At the r2SCAN+rVV10 level, Sr7Ge5N4 in P2_1/m, no. 11 shows a plasma frequency anisotropy ω_p,max/ω_p,mid of 8.2.